Calculated properties

We ran r2SCAN on a platinum substitutional on iridium (PtIr) (14-fold site) in Ru-Ir-Ni-Al compound RuIr2NiAl4 [P4mm] (1 of 8 replaced) and found that its substitution energy E_sub is 0.29 eV.